DFT-r2SCAN run on YRh₂Zn₄ intermetallic (No. 136) finished: spectral width of the indefinite-permittivity range = 0.00 eV, average interband contribution to Im(ε) in the 800–2500 nm range = 38